DFT results

Calculations on K3Pm3US8 (R-3m) with HSE06 (remark: 4f levels left out) yield a computed Eg^dir of 2.64 eV.
With HSE06, we obtain for Li2CeBr6 (P-31m) a computed Eg^dir of 2.64 eV, a computed electronic band gap Eg with SOC included of 2.39 eV and a computed SOC-corrected minimum direct gap of 2.42 eV.
Calculations on Cs3Pr2ErTe6 (C2/m) with HSE06 (remark: 4f levels left out) yield a computed Eg^dir of 2.44 eV, a computed electronic band gap Eg with SOC included of 1.60 eV and a computed SOC-corrected minimum direct gap of 2.32 eV.
Calculations on BaThV2O8 (P-3m1) with HSE06 yield a computed Eg^dir of 5.16 eV, a computed electronic band gap Eg with SOC included of 5.14 eV and a computed SOC-corrected minimum direct gap of 5.14 eV.
Calculations on C13H13ClN2O3 (P2_1) with HSE06 yield a computed Eg^dir of 3.74 eV and a computed electronic band gap Eg with SOC included of 3.65 eV.
With r²SCAN, we obtain for ZnSnWO6 (P-31c) a computed Eg^dir of 2.97 eV and a computed electronic band gap Eg with SOC included of 2.81 eV.
Calculations on Ba2CuF7 (C2/c) with HSE06 yield a computed Eg^dir of 2.95 eV and a computed electronic band gap Eg with SOC included of 2.93 eV.
With HSE06, we obtain for YTaS4 (C2/c) a computed Eg^dir of 2.35 eV, a computed electronic band gap Eg with SOC included of 2.34 eV and a computed SOC-corrected minimum direct gap of 2.35 eV.
Calculations on Ac3PtO6 (P2/m) with r²SCAN yield a computed Eg^dir of 0.42 eV and a computed electronic band gap Eg with SOC included of 0.30 eV.
Calculations on AlSeI (Pca2_1) with r²SCAN+rVV10 yield a computed Eg^dir of 3.40 eV and a computed electronic band gap Eg with SOC included of 3.10 eV.
With HSE06, we obtain for Ca3Cr2O7 (I4/mmm) a computed Eg^dir of 2.36 eV.
Calculations on KLiPbS2 (C2/m) with HSE06 yield a computed Eg^dir of 2.57 eV, a computed electronic band gap Eg with SOC included of 2.38 eV and a computed SOC-corrected minimum direct gap of 2.43 eV.